| formula | symmetry | case | method | remark | VBM depth below vacuum [eV] | experiment |
|---|---|---|---|---|---|---|
| MgTi3O6 | R-3 | (11-20) surface, 5.2 Å film | HSE06 | - | 4.79 | - |
| C1 F2 Sc2 | R-3m | free-standing 2D crystal, layer count 2 | HSE06+D3 | - | 5.39 | - |
| In3P2As | C2 | (100) surface, 12.6 Å film | r2SCAN+D3(BJ) | - | 5.27 | - |
| TlI-type TlBr | - | free-standing 2D crystal, layer count 4 | rev-vdW-DF2 | - | 5.37 | - |
| LiCaAs | Pnma | (001) surface, 11.8 Å film | HSE06 | - | 2.91 | - |
| Ga1 S1 | C2/m | free-standing 2D crystal, layer count 3 | rVV10 | - | 5.93 | Ga1 S1 (P63/mmc): ionisation energy = 6.5 eV |
| SiGe | C2 | (100) surface, 12.3 Å film, hydrogen-capped | r2SCAN | - | 4.90 | - |
| K4 O4 Th1 | C2/m | (010) facet, thickness t = 3.7 Å | r2SCAN+D3(BJ) | - | 2.55 | - |
| P1 Rb1 Zn1 | P-6m2 | (11-20) facet, thickness t = 10.1 Å | PBEsol | - | 3.53 | - |
| Pt3 S5 Se5 Ti2 | Cm | free-standing 2D crystal, 1-layer | r2SCAN+D3(BJ) | doubtful | 6.01 | - |
| In2TeSe | P-3m1 | sheet, 2 layers | rev-vdW-DF2 | - | 5.70 | - |
| Br4 Cl2 Re1 Tl2 | C2/m | (001) facet, thickness t = 11.8 Å | optB88-vdW | not the ground state | 5.59 | - |
| Au2 Ba1 Se4 Si1 | I222 | (001) facet, thickness t = 12.4 Å | r2SCAN | - | 5.29 | - |
| Ce1 O4 Sr2 | Pbam | (100) facet, thickness t = 15.2 Å | r2SCAN+D3(BJ) | - | 5.12 | - |
| Cd3 S3 Se1 Zn1 | Cm | (010) facet, thickness t = 4.1 Å | r2SCAN | - | 6.36 | - |
| PbClI | P3m1 | sheet, 2 layers | vdW-DF-cx | doubtful | 6.20 | - |